Calculated properties

YSc2S4 in Cmmm, (021) slab | r2SCAN | workfunction 4.5 eV
Zr4CuP in P4/mcc, (001) slab | r2SCAN | workfunction 4.1 eV
Hf3Cu4Si4 in Immm, (121) slab | r2SCAN | workfunction 4.4 eV
Ca3ZnAl in Cmcm, (041) surface | r²SCAN+rVV10 | workfunction 2.6 eV
Ag4SbSe5 in I4/m, (001) slab | r2SCAN | workfunction 4.8 eV
Y2Tl3 in P4/m, (310) surface | r2SCAN | workfunction 3.5 eV
V3Re in Fm-3m, (331) slab | r2SCAN | workfunction 4.4 eV
ThNbC2 in Pnma, (101) slab | r²SCAN+rVV10 | workfunction 2.6 eV
Dy2BC in C2/m, (40-1) slab | r2SCAN | workfunction 3.1 eV
Mn3Si in Pm-3n, (211) slab | r2SCAN | workfunction 4.0 eV
YMg2Au3 in P-3m1, (10-13) surface | r2SCAN | workfunction 3.7 eV
W5N6 in P63/mcm, (11-23) surface | r2SCAN | workfunction 4.2 eV
PtInGe in P4/nmm, (201) slab | r2SCAN | workfunction 4.5 eV
CaCu2Si2 in I4/mmm, (103) surface | PBEsol | workfunction 4.0 eV
Li2In5 in P4/mbm, (310) slab | r2SCAN | workfunction 3.9 eV
Fe7Ni2 in P-3m1, (01-12) surface | r2SCAN | workfunction 4.4 eV
LaHgSn2 in P4/mmm, (212) slab | r2SCAN | workfunction 3.7 eV
LiTi3O6 in C2/m, (110) slab | r2SCAN | workfunction 3.7 eV
Pd2NbAl in Fm-3m, (110) slab | r2SCAN | workfunction 4.3 eV
PdBi in P63/mmc, (10-12) slab | r2SCAN | workfunction 4.5 eV
BaZn3Al2 in Cmcm, (111) slab | r²SCAN+rVV10 | workfunction 3.0 eV
RbHfSe2 in P-3m1, (10-12) slab | r²SCAN+rVV10 | workfunction 2.2 eV
CaAuGa in Pnma, (101) surface | PBEsol | workfunction 3.0 eV
MnAu3Al in P21/m, (100) slab | r2SCAN | workfunction 4.5 eV
Y4Ga2O in P21/m, (10-1) surface | r2SCAN | workfunction 3.5 eV
Sm2AlS in Cmcm, (010) slab | r2SCAN | workfunction 3.0 eV
V4AlC3 MAX phase in P63/mmc, (10-12) slab | r2SCAN | workfunction 3.8 eV
Ca2Cd5 in Ibam, (101) slab | r2SCAN | workfunction 3.6 eV
Fe3Si in I-42m, (110) slab | r2SCAN | workfunction 4.5 eV
TaMo3 in Pm-3n, (211) slab | r2SCAN | workfunction 4.2 eV
Sc2MgSi2 in P4/mbm, (211) slab | r2SCAN | workfunction 3.8 eV
La4SiO2 in R-3m, (0001) slab | r2SCAN | workfunction 3.4 eV